Computed values

Crystal  Symmetry  Case  Method  Metastable (+1/0) donor level above the valence band [eV]  Metastable (0/-1) acceptor level above the valence band [eV]
alpha-quartz silica  #154  Zr substituting for Si complexed with F substituting for O (ZrSi–FO)  r2SCAN  4.98  3.80